First-principles data

melt-quenched amorphous Se0.65Ge0.21S0.08P0.06
functional: r2SCAN+rVV10
remark: a learned potential made the glass; this method failed its lab check; its conductivities tend to be low
Allen-Feldman thermal conductivity at 100 K: 0.120 W m⁻¹ K⁻¹
Allen-Feldman thermal conductivity at 150 K: 0.128 W m⁻¹ K⁻¹
Allen-Feldman thermal conductivity at 200 K: 0.131 W m⁻¹ K⁻¹
Allen-Feldman thermal conductivity at 250 K: 0.133 W m⁻¹ K⁻¹
Allen-Feldman thermal conductivity at 400 K: 0.135 W m⁻¹ K⁻¹
Allen-Feldman thermal conductivity at 500 K: 0.135 W m⁻¹ K⁻¹

melt-quenched amorphous indium zinc oxide (In0.93Zn0.07O1.465)
functional: r2SCAN+rVV10
remark: a learned potential made the glass; this method failed its lab check; its conductivities tend to be low
Allen-Feldman thermal conductivity at 100 K: 0.456 W m⁻¹ K⁻¹
Allen-Feldman thermal conductivity at 150 K: 0.598 W m⁻¹ K⁻¹
Allen-Feldman thermal conductivity at 200 K: 0.695 W m⁻¹ K⁻¹
Allen-Feldman thermal conductivity at 250 K: 0.761 W m⁻¹ K⁻¹
Allen-Feldman thermal conductivity at 400 K: 0.857 W m⁻¹ K⁻¹
Allen-Feldman thermal conductivity at 500 K: 0.885 W m⁻¹ K⁻¹